Compound  Method  log₁₀ τ$_{SRH}$ [s]
mercury in a 400 nm film of Ga$_{21}$In$_{15}$N$_{36}$ with a doping density of 3.5×10^17 cm^-3  VASP (PBE+U)  -5.73